Simulation summary

| compound | space group | method | DOS near EF (about ±0.2 eV) [states/eV per atom] | average Fermi velocity [10⁵ m/s] |
|---|---|---|---|---|
| strontium diazenide | I4/mmm | HSE06 | 0.385 | 6.487 |